| formula | method | remark | change in enthalpy on reaction, ΔH, at 298 K [eV] |
|---|---|---|---|
| reaction 1/4 [CuCl]4(g) + 1/2 N2H4(g) → Cu(s) + 1/2 NHNH(g) + HCl(g) | CCSD(T) with measured sublimation enthalpies | - | 0.75 |
| the reaction Mo(N(CH3)2)4(g) + 4 NH3(g) → Mo(s) + 8 HCN(g) + 14 H2(g) | ωB97M(2) with measured sublimation enthalpies | the same calculation in ωB97M-V missed its lab check | 12.18 |